[PBEsol] α-cristobalite SiO2(101) with a single-silanol density of 4.9 nm⁻², band of the O-H stretch of OH bonded to Si (one mode per cell) at the reacting site before the step B-O-H* + Hf(NMe2)4 → B-O-Hf(NMe2)3* + HNMe2 (earlier: BCl3 binds at O-H and loses Cl as HCl, then H2O replaces the grafted group's Cl with OH, releasing HCl (twice)), lateral cell size 1.6 nm² (remark: not checked against measurements): out-of-plane IR intensity per cell = 15 km/mol